Calculated properties

At the Boltzmann equation in PET-MAD, on a structure that the potential relaxed and DFT didn't level, MgGeO3 [C2/c] (temperature: 300) shows an average lattice thermal conductivity at 300 K from the Boltzmann transport equation with a machine-learned potential of 12.29 W/m-K, a lattice contribution to the thermal conductivity at 300 K, maximum over all directions (Boltzmann transport, machine-learnt potential) of 17.61 W/m-K, a lowest directional lattice thermal conductivity at 300 K from the Boltzmann transport equation with a machine-learning interatomic potential of 9.22 W/m-K, a κL anisotropy (max/min) at 300 K from the phonon BTE with an ML potential of 1.91, a mean lattice contribution to the thermal conductivity at 300 K with all elements monoisotopic (Boltzmann equation, machine-learnt potential) of 12.63 W/m-K and a phonon ⟨Γ/ω⟩ at 300 K (MLIP, BTE) of 1.13 %.
According to HSE, Ni6O7 [#1] has an E_form of -1.3 eV atom⁻¹.
According to r²SCAN, Mo2Si [#140] has a r2SCAN square-wire resistivity ρ (w = 8 nm, T = 300 K, any SOC correction included) of 27.9 uOhm cm, a Drude momentum relaxation time of electrons at 300 K in r2SCAN, with any spin-orbit coupling correction included of 5.9 fs, a phonon contribution to the resistivity at 77 K from Ziman's formula with the r2SCAN functional and any spin-orbit coupling (SOC) correction of 4.66 uOhm cm, an unscreened free-carrier plasma energy (r2SCAN meta-GGA, any SOC correction included) of 4.85 eV, a relative temperature coefficient of the electron-phonon resistivity, d(ln ρ)/dT, at 300 K of 0.375 % per K and a maximum-to-minimum directional resistivity ratio from r2SCAN with any spin-orbit coupling correction of 2.33.
At the r²SCAN level, Sc3SeS2 [#194] (spin-orbit: if heavy) shows a r2SCAN electron-phonon resistivity at 300 K in the lowest-resistivity direction, including any SOC correction of 55.50 uOhm cm, a maximum-to-minimum directional resistivity ratio from r2SCAN with any spin-orbit coupling correction of 1.02, a phonon contribution to the resistivity at 77 K from Ziman's formula with the r2SCAN functional and any spin-orbit coupling (SOC) correction of 8.04 uOhm cm, a phonon-limited TCR at 300 K (r2SCAN, including any SOC correction) of 0.369 % per K, a Drude momentum relaxation time of electrons at 300 K in r2SCAN, with any spin-orbit coupling correction included of 6.0 fs and an unscreened free-carrier plasma energy (r2SCAN meta-GGA, any SOC correction included) of 3.79 eV.
At the r²SCAN level, Y2AuAl [#38] shows a middle principal plasma frequency normalised by the highest of 0.54, a solar absorption efficiency of a flat surface of 42 %, a daylight transmittance at a film thickness of 200 nm of 0.00 %, a LSPR quality factor −ε′/ε″ (λ = 555 nm) of 0.47, a R at 555 nm of 56 % and a 555 nm reflectivity contrast between light polarizations of 10 points.
According to HSE, InGeTe3 [#148] has a mean atomic volume of 34 Å^3/atom.
According to r²SCAN, Ti3Mo3B4 [Amm2] has a net spin moment of 0.0 μB per atom.
At the r²SCAN level, ZrRu6P4 [#187] shows an E_form of -0.8 eV atom⁻¹.